DFT results

crystal; symmetry; case; method; remark; result
monoclinic ZrO2; P21/c; La on Zr's site next to N on O's site, charge +3, spin 1/2, on the O site with 3 Zr at a mean 2.09 Å, about C1 symmetry, nucleus: La with 6 O at 2.21 to 2.43 Å and 1 N at 3.00 Å, part of the defect, 3.0 Å from the atom with the most spin; r²SCAN on HSE06 geometries; -; spin-up minus spin-down electron count in the atom's Voronoi cell -0.001 electrons
c-boron nitride; -; Mg at the B position, net spin 1 μB at charge 0 and 0 μB at charge -1; HSE06; such energies were too low in their lab check; "photon energy of vertical emission on electron capture at charge 0, if radiative 4.72 eV; vertical hole photoionization energy of the defect in charge state 0 1.07 eV"
freestanding Hf₀.₅Zr₀.₅O₂ membrane with (101) faces and 8 cation layers, derived from the polar oIII polymorph (Pca2_1); -; polar axis c, Hf and Zr in alternate planes, with 1 × (O added as a peroxide) on each face per 37 Å² cell; LDA on r²SCAN+rVV10 geometries; "not checked against measurements; it may have no barrier to the lower form; only metastable"; vacuum level of the positively polarized surface relative to the negatively polarized surface -2.05 eV
Ba-doped Sr₄Ti₃O₁₀ (Ruddlesden-Popper phase, 2 Sr replaced per 2 formula units); -; lowest arrangement found, stress-free, space group Cm, the ideal Ruddlesden-Popper cell's axes a ≤ b; r²SCAN+rVV10; not checked against measurements; "a-axis lattice constant 3.922 Å; unit cell parameter b 3.922 Å; c-axis length 28.249 Å; V/f.u. 217.31 Å^3; mean interoctahedral B–X–B bond angle 178.4 °"